First-principles data

Q: What does LC-ωPBE give for the Rh_Si defect in ilmenite-type ZnSiO3 (1 in 8)?
A: The net spin magnetisation per cell is 1 Bohr magnetons and the max. atomic spin moment ms is 0.543 Bohr magnetons.